Simulation summary

## reaction RhO(EtCp)* → Rh(EtCp)* + O* on Rh(111)
rev-vdW-DF2 results
dTS(Rh-O), breaking bond: 2.44 Å
absolute value of the transition-state imaginary frequency, frozen slab: 126 cm-1
net adsorbate charge at the transition state from Bader analysis: -0.36 e
ΔZPE‡ (forward): -0.03 eV